| Compound | Symmetry | Case | Theory | Cleaving energy [J/m2] |
|---|---|---|---|---|
| ordered SnS$_{1.5}$Te$_{0.5}$ | No. 12 | 2D slab, 1 ML | rVV10 | 0.37 |